{"formula": "W2C", "sg": "P-31m, #162", "case": "O_{i}, in equilibrium with O2 at 1 bar, compound phases excluded", "xc": "PBEsol on rescaled r2SCAN geometries", "remark": "not checked against measurements", "log₁₀ solubility of O (O/host atomic ratio) at 400 °C": -2.9, "log₁₀ solubility of O (O/host atomic ratio) at 800 °C": -3.7}
{"formula": "Ti2AlN", "sg": "P63/mmc", "case": "interstitial O, under 1 bar of O2, if no compound forms", "xc": "r²SCAN", "remark": "not checked against measurements; beyond the dilute limit, so only a formal value", "log₁₀ solubility of O (O/host atomic ratio) at 100 °C": 45.5, "log₁₀ solubility of O (O/host atomic ratio) at 400 °C": 22.9, "log₁₀ solubility of O (O/host atomic ratio) at 800 °C": 12.5}
{"formula": "Nb2N", "sg": "P-31m, #162", "case": "O_{i}, H2O and H2 partial pressures of 1 bar each, compound formation neglected", "xc": "r2SCAN+rVV10 on rescaled r2SCAN geometries", "remark": "not checked against measurements; beyond the dilute limit, so only a formal value", "log₁₀ solubility of O (O/host atomic ratio) at 100 °C": 4.6, "log₁₀ solubility of O (O/host atomic ratio) at 400 °C": 1.3, "log₁₀ solubility of O (O/host atomic ratio) at 800 °C": 0.0}
{"formula": "Ta2C", "sg": "P-3m1, #164", "case": "O_{i}, H2O and H2 partial pressures of 1 bar each, compound formation neglected", "xc": "r2SCAN+rVV10 on rescaled r2SCAN geometries", "remark": "not checked against measurements", "log₁₀ solubility of O (O/host atomic ratio) at 400 °C": -2.0, "log₁₀ solubility of O (O/host atomic ratio) at 800 °C": -2.0}